compound, system, theory, remark, "infrared intensity (per cell, field normal to the surface) [km/mol]"
bare Mo(110), "band of the symmetric C-H stretch of CH2 bonded to C and three Mo (one mode per cell) at the reacting site after the step ZnEt2 → ZnEt* + Et*, 1.1 nm² cell", DFT-PBEsol, not checked against measurements; the product may have lower forms, 0.2
α-cristobalite SiO2(101) with 4.9 single silanols per nm², "band of the bend of OH bonded to Hf and Si (one mode per cell) at the reacting site after the step Hf-O-H* + SiH(NMe2)3 → Hf-O-SiH(NMe2)2* + HNMe2 (earlier: HfCl4 binds at O-H and loses Cl as HCl, then H2O replaces the grafted group's Cl with OH, releasing HCl (three times)), 1.6 nm² cell", r2SCAN+rVV10, not checked against measurements; the product may have lower forms, 11